DFT results

wurtzite magnesium telluride, (11-20) facet, 6.8 Å film; LDA (remark: doubtful: it includes the strain energy of another functional's geometry); surface energy 0.42 J/m2
ordered W<sub>0.5</sub>Mo<sub>0.5</sub>N (space group P3m1), (11-20) facet, 8.7 Å film; r2SCAN+rVV10; surface energy 1.63 J/m2
ordered GaP<sub>0.5</sub>As<sub>0.5</sub> (space group P-4m2), (100) facet, 13.7 Å film; PET-OMat-S (machine-learned potential); surface energy 0.62 J/m2
RbCd<sub>4</sub>As<sub>3</sub> (space group R-3m), (11-20) facet, 6.7 Å film; PBEsol; surface energy 0.46 J/m2